Simulation summary

compound, space group, theory, shear modulus [GPa], Young's modulus [GPa]
Cd4Te2SeS, No. 7, r²SCAN+rVV10, 14, 39
CoS (cobalt(II) sulfide), No. 160, r2SCAN meta-GGA, 81, 202